First-principles data

Compound & System & Theory & Remark & Mean optical permittivity \\
\hline
tetragonal-phase Hf$_{0.5}$Zr$_{0.5}$O$_{2}$ with space group P42/nmc & Hf$_{16}$Zr$_{16}$O$_{64}$ SQS supercell, one configuration, matched to the polar phase's (011) plane at +1% biaxial strain, own lowest-energy orientation & LDA & not checked against measurements & 5.35 \\
6.25 cat.% Gd + 3.12 cat.% Ce co-doped tetragonal HfO$_{2}$ (P42/nmc) with compensating O vacancies on 1.56% of O sites & zero stress, one Hf$_{29}$Gd$_{2}$CeO$_{63}$ special quasirandom structure (SQS) & r²SCAN & not checked against measurements; the tetragonal cell is distorted, and is tetragonal only on average; the cell is held, and may deform if free & 4.74 \\
tetragonal polymorph of HfO$_{2}$ (P42/nmc) with 12.5% of its cation sites taken by La and 12.5% by Nb & zero stress, one Hf$_{24}$La$_{4}$Nb$_{4}$O$_{64}$ special quasirandom structure (SQS) & PBEsol & not checked against measurements; the tetragonal cell is distorted, and is tetragonal only on average & 5.32 \\
monoclinic (P21/c) Hf0.5Zr0.5O2 with Nd on 12.5% of the cation sites and compensating vacancies on 3.12% of the O sites & stress-free, one quasi-random Hf14Zr14Nd4O62 cell & r²SCAN+rVV10 & not checked against measurements & 4.64 \\
monoclinic (P21/c) HfO$_{2}$ with Gd on 3.12% and Sc on 3.12% of cation sites and compensating vacancies on 1.56% of O sites & zero stress, one Hf$_{30}$GdScO$_{63}$ special quasirandom structure (SQS) & HSE06 & not checked against measurements & 4.22 \\
ZrO$_{2}$ (polar orthorhombic Pca2₁) doped with Zn on 3.12% of the cation sublattice and charge-balanced by vacancies on 1.56% of O sites & zero stress, one Zr$_{31}$ZnO$_{63}$ special quasirandom structure (SQS) & PBEsol & not checked against measurements & 5.46 \\
monoclinic (P21/c) HfO$_{2}$ with Y on 12.5% and Ti on 6.25% of cation sites and compensating vacancies on 3.12% of O sites & zero stress, one Hf$_{26}$Y$_{4}$Ti$_{2}$O$_{62}$ special quasirandom structure (SQS) & r²SCAN+rVV10 & not checked against measurements & 4.54 \\
Hf$_{0.75}$Zr$_{0.25}$O$_{2}$ (polar orthorhombic Pca2₁) doped with La on 6.25% of the cation sublattice and charge-balanced by vacancies on 1.56% of O sites & zero stress, one Hf$_{23}$Zr$_{7}$La$_{2}$O$_{63}$ special quasirandom structure (SQS) & LDA & not checked against measurements & 5.21 \\
Pca2_1 HfO$_{2}$:(Gd,Si) with 12.5% Gd and 6.25% Si on the cation sublattice and 3.12% charge-compensating V_O on the O sublattice & zero stress, one Hf$_{26}$Gd$_{4}$Si$_{2}$O$_{62}$ special quasirandom structure (SQS) & PBEsol & not checked against measurements; the polar phase is strongly distorted & 4.85 \\
Ce-doped tetragonal ZrO$_{2}$ (P42/nmc) with 25% of the cation sites substituted & zero stress, one Zr$_{24}$Ce$_{8}$O$_{64}$ special quasirandom structure (SQS) & r²SCAN+rVV10 & not checked against measurements & 5.60 \\
tetragonal (P42/nmc) phase of HfO$_{2}$ doped with Zn on 9.38% of cation sites, with 4.69% of the O sites vacant for charge compensation & zero stress, one Hf$_{29}$Zn$_{3}$O$_{61}$ special quasirandom structure (SQS) & r²SCAN+rVV10 & not checked against measurements; the tetragonal cell is distorted, and is tetragonal only on average & 4.64 \\
tetragonal polymorph of Hf$_{0.5}$Zr$_{0.5}$O$_{2}$ (P42/nmc) with 3.12% of its cation sites taken by Al and 3.12% by Ta & zero stress, one Hf$_{15}$Zr$_{15}$AlTaO$_{64}$ special quasirandom structure (SQS) & r²SCAN & not checked against measurements; the tetragonal cell is distorted, and is tetragonal only on average; the cell is held, and may deform if free & 4.86 \\
polar o-HfO$_{2}$ co-doped on the cation sublattice with Sc (6.25%) and W (3.12%) & zero stress, one Hf$_{29}$Sc$_{2}$WO$_{64}$ special quasirandom structure (SQS) & PBEsol & not checked against measurements & 5.23 \\
tetragonal (P42/nmc) phase of Hf$_{0.5}$Zr$_{0.5}$O$_{2}$ doped with La on 6.25% of cation sites, with 1.56% of the O sites vacant for charge compensation & Hf$_{15}$Zr$_{15}$La$_{2}$O$_{63}$ SQS supercell, one configuration, matched to the polar phase's (001) plane at -2% biaxial strain, own lowest-energy orientation & r²SCAN+rVV10 & not checked against measurements & 4.91 \\
monoclinic (P21/c) ZrO$_{2}$ with Y on 6.25% of cation sites and F on 3.12% of anion sites & zero stress, one Zr$_{30}$Y$_{2}$O$_{62}$F$_{2}$ special quasirandom structure (SQS) & r²SCAN+rVV10 & not checked against measurements & 4.76 \\
tetragonal polymorph of Hf$_{0.5}$Zr$_{0.5}$O$_{2}$ (P42/nmc) with 6.25% of its cation sites taken by Y and 6.25% by Ta & Hf$_{14}$Zr$_{14}$Y$_{2}$Ta$_{2}$O$_{64}$ SQS supercell, one configuration, matched to the polar phase's (001) plane at 0% biaxial strain, own lowest-energy orientation & LDA & not checked against measurements & 5.36 \\
polar o-ZrO$_{2}$ co-doped on the cation sublattice with Lu (3.12%) and Nb (3.12%) & zero stress, one Zr$_{30}$LuNbO$_{64}$ special quasirandom structure (SQS) & r²SCAN & not checked against measurements & 5.06 \\
Pca2_1 Hf$_{0.5}$Zr$_{0.5}$O$_{2}$:(Y,Gd) with 6.25% Y and 6.25% Gd on the cation sublattice and 3.12% charge-compensating V_O on the O sublattice & zero stress, one Hf$_{14}$Zr$_{14}$Y$_{2}$Gd$_{2}$O$_{62}$ special quasirandom structure (SQS) & PBEsol & not checked against measurements & 5.15 \\
Sn-doped tetragonal Hf$_{0.5}$Zr$_{0.5}$O$_{2}$ (P42/nmc) with 12.5% of the cation sites substituted & zero stress, one Hf$_{14}$Zr$_{14}$Sn$_{4}$O$_{64}$ special quasirandom structure (SQS) & LDA & not checked against measurements & 5.33 \\
tetragonal (P42/nmc) phase of ZrO$_{2}$ doped with Ba on 3.12% of cation sites, with 1.56% of the O sites vacant for charge compensation & Zr$_{31}$BaO$_{63}$ SQS supercell, one configuration, matched to the polar phase's (001) plane at -3% biaxial strain, own lowest-energy orientation & r²SCAN & not checked against measurements & 5.02 \\
Pca2_1 ZrO$_{2}$:(La,Ga) with 3.12% La and 3.12% Ga on the cation sublattice and 1.56% charge-compensating V_O on the O sublattice & zero stress, one Zr$_{30}$LaGaO$_{63}$ special quasirandom structure (SQS) & HSE06 & not checked against measurements & 4.65 \\
Hf$_{0.5}$Zr$_{0.5}$O$_{2}$ (polar orthorhombic Pca2₁) doped with Y on 18.8% of the cation sublattice and charge-balanced by vacancies on 4.69% of O sites & zero stress, one Hf$_{13}$Zr$_{13}$Y$_{6}$O$_{61}$ special quasirandom structure (SQS) & LDA & not checked against measurements; the polar phase is strongly distorted; a more distorted form of the stress-free polar phase is lower & 5.07 \\
tetragonal (P42/nmc) phase of ZrO$_{2}$ doped with Mn on 3.12% of cation sites, with 1.56% of the O sites vacant for charge compensation & zero stress, one Zr$_{31}$MnO$_{63}$ special quasirandom structure (SQS) & PBEsol & not checked against measurements & 5.59 \\
tetragonal (P42/nmc) ZrO2 with Ti on 6.25% of the cation sites & clamped to the polar phase's (111) plane at +2% biaxial strain, in its own lowest orientation, one quasi-random Zr30Ti2O64 cell & LDA & not checked against measurements; the tetragonal cell is distorted, and is tetragonal only on average & 5.60 \\
vacancy-compensated In-doped HfO$_{2}$ (monoclinic, P21/c) with 6.25% In on cation sites and 1.56% vacancies on O sites & zero stress, one Hf$_{30}$In$_{2}$O$_{63}$ special quasirandom structure (SQS) & HSE06 & not checked against measurements & 4.23 \\
vacancy-compensated Tb-doped HfO$_{2}$ (monoclinic, P21/c) with 12.5% Tb on cation sites and 3.12% vacancies on O sites & zero stress, one Hf$_{28}$Tb$_{4}$O$_{62}$ special quasirandom structure (SQS) & r²SCAN+rVV10 & not checked against measurements & 4.48 \\
polar orthorhombic (Pca21) Hf0.5Zr0.5O2 with Y on 12.5% of the cation sites and Ta on 12.5% of the cation sites & stress-free, one quasi-random Hf12Zr12Y4Ta4O64 cell & r²SCAN & not checked against measurements & 4.87 \\
monoclinic (P21/c) ZrO2 with Mg on 3.12% of the cation sites and compensating vacancies on 1.56% of the O sites & stress-free, one quasi-random Zr31MgO63 cell & HSE06 & not checked against measurements & 4.44 \\
tin-doped HfO$_{2}$, monoclinic P21/c polymorph, 37.5% cation-site doping & zero stress, one Hf$_{20}$Sn$_{12}$O$_{64}$ special quasirandom structure (SQS) & r²SCAN+rVV10 & not checked against measurements; the monoclinic phase is strongly distorted & 4.43 \\
tetragonal-phase HfO$_{2}$ with space group P42/nmc & in-plane cell vectors of the polar phase's (001) plane scaled by -2% biaxial strain, own orientation of lowest energy & LDA & not checked against measurements & 5.23 \\
tetragonal polymorph of HfO$_{2}$ (P42/nmc) with 6.25% of its cation sites taken by Ba and 6.25% by Mo & zero stress, one Hf$_{28}$Ba$_{2}$Mo$_{2}$O$_{64}$ special quasirandom structure (SQS) & LDA & not checked against measurements; the tetragonal cell is distorted, and is tetragonal only on average & 5.36 \\
monoclinic (P21/c) ZrO2 with Gd on 3.12% of the cation sites and F on 1.56% of the anion sites & stress-free, one quasi-random Zr31GdO63F cell & r²SCAN & not checked against measurements & 4.80 \\